Simulation summary

| Crystal | Symmetry | Functional | Result |
|---|---|---|---|
| AcMgReO6 | P312, No. 149 | r2SCAN + spin-orbit coupling | r²SCAN bandgap including SOC 2.23 eV |
| RbFeUS3 | Cmcm | r2SCAN meta-GGA | site-projected magnetic moment of Fe 2.93 μ_B; site-projected magnetic moment of U -2.05 μ_B |
| Rb2TlCaCl5 | P4/mmm, No. 123 | r2SCAN+rVV10 | electron DOS effective mass 2.1 m0; effective DOS Nc (T = 300 K) 7.7e+19 per cm³; energy separation to the next conduction band 1.26 eV; hole eff. mass 1.2 m0; mdh* 1.8 m0; effective valence band density of states (300 K) 6e+19 per cm³ |
| HfNb4Mo5 | P4/mmm, No. 123 | r2SCAN meta-GGA | reflectance at 450 nm 53 %; reflectance at 550 nm 54 %; reflectance at 633 nm 58 %; reflectance at 650 nm 59 % |
| Ti4Cr2Ge3C3 | C2/c, No. 15 | r2SCAN meta-GGA | ρ × λ (worst axis) 34.5 ×10⁻¹⁶ Ω m² |
| ZrNi12In3 | P4/mmm, No. 123 | r2SCAN meta-GGA | net magnetization 0.14 T; spin polarization at the Fermi level -71 % |
| TiCo4Al3 | I4/mmm, No. 139 | r2SCAN meta-GGA | n(Ti 3d) per atom summed over filled states 2.9; Ti 3d-band center vs. EF (occupied states) -2.58 eV; n(Co 3d) per atom summed over filled states 8.0; Co 3d-band center vs. EF (occupied states) -2.16 eV; n(Al 3p) per atom summed over filled states 2.4; Al 3p-band center vs. EF (occupied states) -4.05 eV |
| C14H14N4 | P-1, No. 2 | r2SCAN+rVV10 shifted to the HSE06 gap | energy at which direct absorption first reaches 1 per micrometre 4.38 eV; calculated optical absorption onset relative to Eg 0.07 eV; energy at which direct absorption first reaches 10 per micrometre 4.45 eV; optical absorption coefficient for vertical transitions at a wavelength of 589 nm 0.00 per μm; photovoltaic efficiency limit of a 0.5 μm film from direct optical transitions 0.0 % |
| Li2Al2SeS3 | C2, No. 5 | r2SCAN meta-GGA | band-gap shift per unit pressure -46.2 meV/GPa; calculated derivative of the band gap with respect to ln V 2.16 eV; calculated rate of change of the minimum vertical gap with the natural logarithm of volume 2.16 eV; bulk modulus −V(∂P/∂V) 46.7 GPa |
| Pd2Al13 | P-1, No. 2 | r2SCAN meta-GGA | stiffness matrix element C44 48.4 GPa; stiffness matrix element C55 50.0 GPa; stiffness matrix element C66 51.1 GPa; stiffness matrix element C14 -1.4 GPa; stiffness matrix element C15 -0.7 GPa; stiffness matrix element C16 -14.1 GPa |
| Na2MnSc2S6 | C2/m, No. 12 | r2SCAN meta-GGA | electron m* at 9° relative to [101] 1.8 m0; electron effective mass along the b axis 1.8 m0; electron m* at 3° relative to [10−1] 7.7 m0 |
| ZnFe2(SeO3)4 | Pc, No. 7 | r2SCAN+U shifted to the HSE06 gap | static refractive index n(0) 1.95; high-frequency dielectric constant 3.80; real refractive index (589 nm) 2.02; double refraction at long wavelengths 0.032; birefringence at a wavelength of 589 nm 0.033; Abbe value 18 |
| YSb3S6 | P2_1/m, No. 11 | r2SCAN+rVV10 | band-gap shift per unit pressure -77.4 meV/GPa; calculated derivative of the band gap with respect to ln V 2.44 eV; calculated rate of change of the minimum vertical gap with the natural logarithm of volume 2.26 eV; bulk modulus −V(∂P/∂V) 31.5 GPa |
| La2Ga3Si | P-6m2, No. 187 | r2SCAN meta-GGA | ρ × λ (worst axis) 28.5 ×10⁻¹⁶ Ω m² |
| TiVTc2 | Fm-3m, No. 225 | r2SCAN meta-GGA | average Ti Bader charge 1.30 e; average V Bader charge 0.93 e; average Tc Bader charge -1.11 e |
| Na3PaPu2Se6 | C2/m, No. 12 | r2SCAN+rVV10 | magnetic moment 1.00 μ_B/atom |
| Ni2Pt8Ge | C2/m, No. 12 | r2SCAN meta-GGA | ρ × λ (worst axis) 17.6 ×10⁻¹⁶ Ω m²; transport spin polarization 23 % |
| ThMg3Rh4 | R-3m, No. 166 | r2SCAN meta-GGA | real permittivity ε′ at 633 nm 4.7; imaginary dielectric function ε2(633 nm) 24 |
| dolomite-type MgCd(CO3)2 | R-3 | r2SCAN + spin-orbit coupling | spin splitting of the valence band 0.00 meV; coefficient α of the SOC-induced valence-band spin splitting 0.00 eV Å; spin-orbit-induced spin splitting in the conduction band 0.00 meV; k-linear conduction-band spin-splitting coefficient 0.00 eV Å |
| CsPb(CO3)2 | C2/c | r2SCAN meta-GGA | average volume of cesium atoms by Bader partitioning 34.0 Å^3; average volume of lead atoms by Bader partitioning 19.9 Å^3; average volume of carbon atoms by Bader partitioning 3.4 Å^3; average volume of oxygen atoms by Bader partitioning 16.6 Å^3 |
| LuOs2Al10 | Cmcm, No. 63 | r2SCAN meta-GGA | interband ε2 at 0.5 eV 40; interband ε2 at 0.75 eV 28; interband ε2 at 1 eV 32; interband ε2 at 1.25 eV 30; interband ε2 at 1.5 eV 25; interband ε2 at 2 eV 29 |
| C16H8Cl2CuN2O4 | P2_1, No. 4 | r2SCAN+rVV10 | n(C 2p) per atom summed over filled states 2.5; centre of gravity of the occupied C 2p states with respect to the top of the valence band -5.61 eV; n(O 2p) per atom summed over filled states 4.6; centre of gravity of the occupied O 2p states with respect to the top of the valence band -4.06 eV; n(Cl 3p) per atom summed over filled states 5.1; centre of gravity of the occupied Cl 3p states with respect to the top of the valence band -3.50 eV |
| KNpCl6 | R-3 | r2SCAN+rVV10 | calculated bandgap energy 1.07 eV |
| WFeIr6 | P4/mmm, No. 123 | r2SCAN meta-GGA | magnetic moment 0.00 μ_B/atom |